Calculations on Cr at the coincidence interface of Cu(111) with N-terminated WC-type TaN(0001) (substituting for Cu 2.9 Å from the interface plane, one solute atom per 0.66 nm², matched at 4:3 surface cells, rotated by 30°, TaN strained by -0.6% and -0.6%) with r²SCAN (remark: not checked against measurements; an idealized interface, with no sites tried inside the TaN; the two sides sheared, so it depends on the coverage) yield a segregation energy from a substitutional site in bulk Cu (negative if bound) of 0.04 eV.